First-principles data

Sn2Ti4CN (No. 164); PET-OMat-S (machine-learned potential); elastic constant C44: 90.33 GPa
strontium dioxide (No. 139); MACE-MPA-0 (machine-learned potential); elastic constant C44: 33.18 GPa; Poisson's ratio (Hill average): 0.290; longitudinal speed of sound in a polycrystal: 5.519 km/s; transverse speed of sound in a polycrystal: 3.000 km/s; elastic Debye temperature: 406.2 K
NiCoFe2 (No. 156); EAM (force field); elastic constant C44: 39.10 GPa; Poisson's ratio (Hill average): 0.362; longitudinal speed of sound in a polycrystal: 4.806 km/s; transverse speed of sound in a polycrystal: 2.232 km/s; elastic Debye temperature: 333.1 K
half-Heusler TaFeSb (F-43m); DFT-PBE; elastic constant C44: 75.74 GPa; Poisson's ratio (Hill average): 0.283; longitudinal speed of sound in a polycrystal: 5.104 km/s; transverse speed of sound in a polycrystal: 2.810 km/s; elastic Debye temperature: 358.4 K
ordered W0.5Mo0.5O3 (No. 123); PET-MAD-S 1.6 (machine-learned potential); elastic constant C44: 63.24 GPa; Poisson's ratio (Hill average): 0.275; longitudinal speed of sound in a polycrystal: 8.091 km/s; transverse speed of sound in a polycrystal: 4.509 km/s; elastic Debye temperature: 625.5 K
Pb4AuRh (No. 97); PET-OMat-S (machine-learned potential); elastic constant C44: 12.37 GPa
SnZrHfS6 (No. 156); SevenNet-0 (machine-learned potential); elastic constant C44: 29.75 GPa; Poisson's ratio (Hill average): 0.387; longitudinal speed of sound in a polycrystal: 4.814 km/s; transverse speed of sound in a polycrystal: 2.068 km/s; elastic Debye temperature: 251.8 K
TaNbAs2 (R-3m); PET-OMAD-S (machine-learned potential); elastic constant C44: 84.82 GPa; Poisson's ratio (Hill average): 0.392; longitudinal speed of sound in a polycrystal: 4.606 km/s; transverse speed of sound in a polycrystal: 1.945 km/s; elastic Debye temperature: 250.7 K
B2NP (No. 187); PBE+D3(BJ); elastic constant C44: 8.86 GPa; Poisson's ratio (Hill average): 0.290
TaHfB2 (No. 123); MACE-MPA-0 (machine-learned potential); elastic constant C44: 95.27 GPa; Poisson's ratio (Hill average): 0.241; longitudinal speed of sound in a polycrystal: 5.822 km/s; transverse speed of sound in a polycrystal: 3.400 km/s; elastic Debye temperature: 475.6 K
Cd2PbF6 (No. 139); PET-MAD-S 1.6 (machine-learned potential); elastic constant C44: 21.35 GPa; Poisson's ratio (Hill average): 0.365; longitudinal speed of sound in a polycrystal: 4.358 km/s; transverse speed of sound in a polycrystal: 2.011 km/s; elastic Debye temperature: 277.8 K
CuCoTi2 (No. 123); PET-OMat-S (machine-learned potential); elastic constant C44: 37.59 GPa
Ru3Ni5Ge2Si2 (P3m1); PET-OMat-S (machine-learned potential); elastic constant C44: 53.43 GPa; Poisson's ratio (Hill average): 0.379; longitudinal speed of sound in a polycrystal: 5.526 km/s; transverse speed of sound in a polycrystal: 2.439 km/s; elastic Debye temperature: 355.5 K
In2PSb (P-4m2); DFT-PBE (remark: doubtful); elastic constant C44: 29.57 GPa; Poisson's ratio (Hill average): 0.292; Vickers hardness (empirical estimate): 3.346 GPa; longitudinal speed of sound in a polycrystal: 3.850 km/s; transverse speed of sound in a polycrystal: 2.087 km/s; elastic Debye temperature: 220.2 K
ordered Hg0.25Mg0.75S0.75Se0.25 (No. 156), on the lattice of HgCd3S3Se; SevenNet-0 (machine-learned potential); elastic constant C44: 17.52 GPa; Poisson's ratio (Hill average): 0.263; longitudinal speed of sound in a polycrystal: 4.209 km/s; transverse speed of sound in a polycrystal: 2.389 km/s; elastic Debye temperature: 262.5 K
ordered Hg0.5Cd0.5Se (No. 156); DFT-PBEsol; elastic constant C44: 11.99 GPa; Poisson's ratio (Hill average): 0.374; longitudinal speed of sound in a polycrystal: 3.200 km/s; transverse speed of sound in a polycrystal: 1.434 km/s; elastic Debye temperature: 157.7 K
Zr3Ta2C5 (No. 187); SevenNet-l3i5 (machine-learned potential); elastic constant C44: 5.99 GPa
indium(II) telluride (No. 187); PET-OMat-S+D3(BJ) (machine-learned potential); elastic constant C44: 10.56 GPa; Poisson's ratio (Hill average): 0.275
NbVO4 (I41md); PET-OMat-S (machine-learned potential); elastic constant C44: 60.98 GPa; Poisson's ratio (Hill average): 0.326; longitudinal speed of sound in a polycrystal: 7.737 km/s; transverse speed of sound in a polycrystal: 3.931 km/s; elastic Debye temperature: 578.7 K
TiHfNbN3 (P3m1); PET-OMat-S (machine-learned potential); elastic constant C44: 173.7 GPa; Poisson's ratio (Hill average): 0.293; longitudinal speed of sound in a polycrystal: 6.846 km/s; transverse speed of sound in a polycrystal: 3.705 km/s; elastic Debye temperature: 556.7 K
Sn3S5Se (No. 156); SevenNet-l3i5+D3(BJ) (machine-learned potential); elastic constant C44: 9.77 GPa; Poisson's ratio (Hill average): 0.274
ordered GaP0.5Sb0.5 (No. 115), on the lattice of Ga2AsSb; DFT (LDA); elastic constant C44: 47.22 GPa; Poisson's ratio (Hill average): 0.198; longitudinal speed of sound in a polycrystal: 4.629 km/s; transverse speed of sound in a polycrystal: 2.840 km/s; elastic Debye temperature: 319.3 K
AlYN2 (No. 156); PET-OMAD-S (machine-learned potential); elastic constant C44: 11.18 GPa; Poisson's ratio (Hill average): 0.409; longitudinal speed of sound in a polycrystal: 6.080 km/s; transverse speed of sound in a polycrystal: 2.380 km/s; elastic Debye temperature: 332.5 K
AuNiMn2Sb2 (No. 160); PET-OMat-S (machine-learned potential); elastic constant C44: 29.17 GPa